Simulation summary

r2SCAN predicts that a self-trapped hole in Na2Ca3Si6O16 in P-1 has an energy gain of the trapped state over the delocalized state of 1.19 eV, a level energy relative to the VBM (E − E_VBM) of 2.75 eV and a distortion energy E_dist of 1.56 eV.

r2SCAN gives the triclinic Sr2La2MgRuO8 (010) surface in P-1, #2 (half a layer of O termination above SrLa, O, O, MgRuO2, O, O, SrLa, 2 O, SrLa, O, O, MgRuO2, O, O, SrLa, 2 O and SrLa) a workfunction of 2.64 eV.

r2SCAN with HSE06 band edges predicts that a H interstitial in tetragonal RuGa3 in P42/mnm, #136 has a (1+/1−) CTL above the VBM of 0.64 eV and a (1+/1−) CTL below the CBM of 0.16 eV.

r2SCAN predicts that the Heusler ScNi2Sn (100) surface (half a layer of Ni termination above ScSn) has an outward displacement of the outermost Ni atoms relative to the slab centre of -0.33 angstrom.

HSE06 on a learned potential's paths gives P vacancy (v_P) diffusion in hexagonal KZnP in P63/mmc, #194 (ion charge: -3, path: the easiest) an activation energy for migration of 1.78 eV.

r2SCAN predicts that a random solid solution of Al0.875Mo0.125P in F-43m, #216 has an average sphere-integrated spin moment magnitude per Mo atom of 0.70 Bohr magnetons.

r2SCAN+rVV10 predicts that trigonal Eu2O(OH)2 in P-3m1, #164 has a nearest-neighbour O–H distance of 0.96 angstrom and a nearest-neighbour Eu–O distance of 2.47 angstrom.

r2SCAN predicts that orthorhombic La3Mg2Au3Tl in Amm2, #38 has a nearest-neighbour Mg–Au distance of 2.76 angstrom, a nearest-neighbour Au–Tl distance of 3.04 angstrom and a nearest-neighbour La–Au distance of 3.12 angstrom.

r2SCAN gives the vacancy–Zr complex (v_Hf–Zr_Hf) in ferroelectric orthorhombic hafnium oxide (remark: Zr_Hf–v_Hf(-4) may not be converged; Zr_Hf–v_Hf can rearrange into a lower defect; v_Hf(-4) may not be converged; v_Hf can rearrange into a lower defect) a binding energy E_b (positive = bound) for Zr_Hf× + v_Hf′′′′ → (Zr_Hf–v_Hf)′′′′ of 0.11 eV.

r2SCAN predicts that the tetragonal Ti5GaSb2 (101) surface in I4/mcm, #140 (Ti termination above Sb) has a workfunction of 3.82 eV.

r2SCAN with HSE06 band edges predicts that C substituting for O in orthorhombic Y3O4Br in Cmcm, #63 (8f site at (0, 0.27, 0.09)) (remark: further charges may be stable) has a number of unpaired spins in charge state -2 of 0.00.

r2SCAN gives the tetragonal ordered Ta0.25Nb0.75Ru (104) surface in P4/mmm, #123 (2 Ru termination above TaNb3) a workfunction of 4.46 eV.

r2SCAN gives a neutral missing N atom in orthorhombic tantalum(V) nitride (8f (0, 0.31, 0.07), under nitrogen-rich growth conditions) a formation energy before relaxation of 3.42 eV.

r2SCAN gives the orthorhombic ScAsS (102) surface in Pnma, #62 (As termination above S) a directionally averaged tensile surface stress of 1.2 N/m.

r2SCAN gives a (100)-oriented surface of orthorhombic potassium strontium hexanitrocuprate(II) in Fmmm, #69 (N termination above K2O4, from the bulk band edges) an IP of 4.92 eV.

r2SCAN predicts that the (100) surface of MgCdS2 in P-4m2 (ending in MgCdS2 over MgCdS2, from the bulk band edges) has a CBM depth below vacuum of 3.96 eV.

r2SCAN predicts that the orthorhombic MgB12C2 (101) surface (MgC2 termination above 4 B, from the bulk band edges) has a CBM depth below vacuum of 1.61 eV.

r2SCAN gives the stannite Cu2HgGeS4 (101) surface (half a layer of Hg termination above S, from the bulk band edges) a CBM depth below vacuum of 4.68 eV.

r2SCAN+rVV10 predicts that the rhombohedral Na2Hf(OH)6 (10-14) surface in R-3, #148 (H termination above OH, NaOH and O) has an E_CBM − E_SS (lowest unoccupied surface state) of 0.50 eV and a directionally averaged tensile surface stress of 0.3 N/m.

r2SCAN gives the (10-11) surface of NiAs-type CoSe in P63/mmc (ending in half a plane of Co over Se) an outward displacement of the outermost Co atoms relative to the slab centre of -2.32 angstrom.

r2SCAN+rVV10 with HSE06 band edges gives an Al-on-Cd antisite defect in rhombohedral CdAlSbS in R3m, #160 (growth conditions most conducive to defect formation) a formation energy (E_F = E_g/2) of 0.35 eV.

r2SCAN with HSE06 band edges predicts that Dy substituting for Ca in orthorhombic calcium zirconate in Pnma, #62 (remark: further charges may be stable) has a number of unpaired spins in the +1 charge state (4f electrons not counted) of 0.00 and a number of unpaired spins in the 0 charge state (4f electrons not counted) of 1.

r2SCAN+rVV10 with HSE06 band edges predicts that Cl substituting for S in orthorhombic KCuS in Pnma, #62 (growth conditions most conducive to defect formation) has an E_form at the VBM (q = +1) of 1.05 eV, an E_form at the VBM (q = 0) of 3.15 eV and an E_form at the VBM (q = -1) of 4.76 eV.

r2SCAN predicts that tetragonal ordered BaZr0.125Ti0.875O3 in I4mm, #107 has an E_f of -3.43 eV per atom.